First-principles data

amorphous SiO2 with 4.1 OH per nm², bis(ethylcyclopentadienyl)ruthenium adsorbed on a full inhibitor layer of methanesulfonic acid (bound by MeSO3H + OH* → CH3SO3* + H2O; 3.4 per nm²), 1.45 nm² cell, gas at 10 Pa | transition-state theory on optB88-vdW//r²SCAN+rVV10 (remark: not checked against measurements; one patch of a glass that a learned potential made; the slab has a lower form; with estimated vibrations) | common logarithm of the fraction of sites occupied by the intact molecule at equilibrium at 250 °C, disregarding reactions -5.6
gaseous AlCl2(AsH3), name: (arsine)dichloroaluminium | r²SCAN-D4//ωB97X-D3(BJ) (remark: not checked against measurements) | vertical ionisation energy (VIE) 7.55 eV | adiabatic ionization energy 6.45 eV | EA_v 1.01 eV | AEA to a weakly bound anionic complex of fragments 1.76 eV | VDE (fragmented anion, loosely held together) 2.63 eV